Task: estimate the HSE06 result for AlAuS₂ (space group P3m1).
Answer: calculated energy gap 2.19 eV

Task: estimate the HISS result for Sn₄GeTe₅ (space group I4) (strained +1.12% in shear between [100] and [001]).
Answer: calculated energy gap 0.53 eV